reaction Ir(MeCp)(cod)* → Ir(cyclo[C(CH2)CHCHCHCH])(cod)* + H* on Ir(211) precovered with 7.7 CO per nm², 1.82 nm² cell, cod: 1,5-cyclooctadiene
functional: optB88-vdW//rev-vdW-DF2
remark: the same calculation in rev-vdW-DF2 missed its lab check on clean surfaces' barriers; it binds differently on the clean surface
change in apparent activation energy relative to the clean surface, both measured from the gas phase: 2.68 eV